Calculated properties

Sc3HfSb4 in Cmmm by r2SCAN+rVV10 → volume 24.8 Å³/atom
CrFe2Ni9 in P4/mmm by r2SCAN → volume 10.9 Å³/atom
BaAg2PbCl6 in R3 by r2SCAN+rVV10 → volume 27.6 Å³/atom
NaSr2OsO6 in P21/c by r2SCAN → volume 13.4 Å³/atom
Pt5GaSb in P4/mmm by r2SCAN → volume 16.8 Å³/atom
Hf2RhZn in P4/mmm by r2SCAN → volume 17.5 Å³/atom
rubidium hexafluorobromate (RbBrF6) in R-3 by r2SCAN → volume 16.0 Å³/atom
Rb2LaCeO4 in P2/m by r2SCAN+U → volume 19.5 Å³/atom
Cr3Ni2Rh3 in Immm by r2SCAN → volume 12.7 Å³/atom
AgCoCr4Se8 in F-43m by r2SCAN → volume 21.0 Å³/atom
Li2AgTiF8 in Cmmm by r2SCAN → volume 11.7 Å³/atom
tricopper antimonide (Cu3Sb) in P6_3/mmc by r2SCAN → volume 14.6 Å³/atom